{"formula": "Bi6IrO12", "sg": "R-3", "xc": "PET-OMat corrected by r²SCAN, by classical dynamics", "E_a for O diffusion (2% O-site vacancies, DFT-corrected MLIP-MD) [eV]": 0.70, "log₁₀ of the oxygen self-diffusion coefficient (or its upper limit) from molecular dynamics with a DFT-corrected interatomic potential at 1200 K with 2% of O sites vacant [cm²/s]": -5.95, "log O-ion conductivity (or upper bound) at 1200 K with 2% O vacancies [log₁₀ of S/cm]": -1.00}
{"formula": "CaSiP2", "sg": "I-42d", "xc": "HSEsol", "E_form [eV atom⁻¹]": -0.76}
{"formula": "3R-CuRhO2", "xc": "r²SCAN+U", "ρ [g/cm³]": 7.02, "energy relative to competing phases [meV/atom]": -50}
{"formula": "Mn2Co2NiRhSn2", "sg": "P-4m2", "xc": "r2SCAN", "maximum on-site magnetic moment [μB]": 3.70, "saturation magnetization [T]": 1.14, "Fermi-level spin polarization magnitude [%]": 74, "energy change from FM to the most stable non-FM ordering [meV per magnetic atom]": 65}
{"formula": "NbO2Br", "sg": "Pnma", "xc": "r²SCAN+rVV10", "K_0 [GPa]": 47}
{"formula": "CsSc2ThTe2", "sg": "P-3m1", "xc": "r2SCAN", "modulus of rigidity (G) [GPa]": 19, "Young modulus [GPa]": 49}
{"formula": "Sc5Zr2B13", "sg": "Pm", "xc": "r2SCAN", "E_form [eV atom⁻¹]": -0.81}
{"formula": "KTi4GeO2Te2", "sg": "P4/mmm", "case": "compare: mixture", "xc": "RPBE against the same mixture relaxed again", "RPBE energy relative to the mixture of competing phases [meV/atom]": 33}
{"formula": "Sm3IrIn5", "sg": "P-62m", "xc": "r2SCAN", "remark": "4f moments left out", "magnetic moment [Bohr magnetons per atom]": 0.00}
{"formula": "Hf16Ta2CdGa4C12Bi4", "sg": "P2/m", "xc": "r2SCAN", "magnetic moment [Bohr magnetons per atom]": 0.00}
{"formula": "MgNi2O4", "sg": "Pmma", "xc": "r²SCAN+U", "maximum on-site magnetic moment [μB]": 1.67, "saturation magnetization [T]": 0.00, "energy change from FM to the most stable non-FM ordering [meV per magnetic atom]": -75}
{"formula": "CaTe (calcium telluride)", "sg": "P63/mmc", "xc": "r²SCAN+rVV10", "magnetic moment [Bohr magnetons per atom]": 0.00}
{"formula": "ZrTiN2", "sg": "P4/mmm", "xc": "r2SCAN", "remark": "100% if the elements aren't told apart", "percentage of total facet area from the dominant form in the equilibrium morphology [%]": 68}
{"formula": "Ga14Se19", "sg": "C2", "xc": "r²SCAN+rVV10", "average volume per atom [Å³/atom]": 25.0}
{"formula": "LiMgNiZn3", "sg": "C2", "case": "(001) surface plane", "xc": "r2SCAN", "r2SCAN-calculated energy of nondissociative adsorption of H2 [eV]": -0.09}
{"formula": "Mg2CdP2", "sg": "I-42d", "xc": "r2SCAN", "ρ [g/cm³]": 3.28, "energy relative to competing phases [meV/atom]": 85, "atomization energy per atom [eV atom⁻¹]": 2.77}